DFT results

r2SCAN predicts that Si4 Y3 (Cmcm) has an ε2^inter(0.5 eV) of 37, an ε2^inter(0.75 eV) of 28, an ε2^inter(1 eV) of 24, an ε2^inter(1.25 eV) of 26, an ε2^inter(1.5 eV) of 33 and an ε2^inter(2 eV) of 20.
r2SCAN predicts that Sm9Sb5O5 (P4/n) has an ε2^inter(3 eV) of 8.4 and an ε2^inter(5 eV) of 8.2.